First-principles data

transition-state theory on rev-vdW-DF2//r2SCAN+rVV10 (no better than guessing on published processes) predicts that the initial uptake of tetrakis(dimethylamido)molybdenum with no inhibitor on bare Mo(110) versus amorphous TiO2 with 4.1 OH per nm² (precursor at 10 Pa) (remark: this method missed its lab check on sticking probabilities; first steps on ideal surfaces, not a film's selectivity; one patch of a glass that a learned potential made; this approach missed its lab check on selectivity; uptake on Mo(110) may be too high; uptake on TiO2 may be too high) has a log10 of the uptake rate ratio of Mo(110) to TiO2 at 150 °C of 0.0, a log10 of the uptake rate ratio of Mo(110) to TiO2 at 250 °C of 0.0 and a log10 of the uptake rate ratio of Mo(110) to TiO2 at 350 °C of 0.0.